According to r2SCAN, YIr2Ge2 (P4/nmm) has a density of states within about 0.2 eV of the Fermi level of 0.429 states/eV per atom.
At the HSE06 level, MnCo2Tl3 (P4/mmm) shows a density of states within about 0.2 eV of the Fermi level of 0.337 states/eV per atom, a spin polarisation near the Fermi level of -9.32 % and a largest spin moment on one atom of 4.697 μB.